Simulation summary

crystal  symmetry  case  theory  result  measured
LiGaGe-type ZnLiSb  -  -  r2SCAN  volume per atom 20.2 Å^3/atom  -
GaCs3F6  Fm-3m, #225  -  r2SCAN  heat of formation -3.04 eV/atom  -
TlNaSe2  R-3m, #166  -  r2SCAN  pressure coefficient of the mean refractive index -10.12 10⁻³ per GPa; maximum stress-optic constant C 148.09 per TPa; maximum M2 (longitudinal acoustic mode) 136.7 10⁻¹⁵ s³/kg  -
Ba2YNbO6  I4/m  -  r2SCAN  heat of formation -3.40 eV/atom  -
CeCoSi2  Cmcm  -  PBEsol, Reuss's bound at 300 K  PBEsol Reuss bulk modulus KR at 300 K 129 GPa  -
Na2CO3  P63/mmc  -  HSE06  heat of formation -1.77 eV/atom  Na2CO3 (C2/m): formation enthalpy -1131 kJ/mol (298 K)
Ba2SbCl  R-3m, #166  -  r2SCAN+rVV10  heat of formation -1.93 eV/atom  -
cubic CsPbBr3  Pm-3m  -  r2SCAN+rVV10  heat of formation -1.46 eV/atom  -
InMg2AgS4  Pmn21, #31  temperature: 300, bands: hse06, carriers: holes, doping: 19  perturbation theory (r2SCAN)  electronic contribution to the dielectric constant as entered in AMSET 4.8  -
PtSmSi  I41md, #109  (110) facet  r2SCAN  specific surface energy 1.36 J m⁻²  -
InTi  P4/mmm, #123  -  linear response in PBEsol  λe-ph 0.25  -
orthorhombic PtSi  -  (011) facet  r2SCAN  specific surface energy 1.23 J m⁻²  -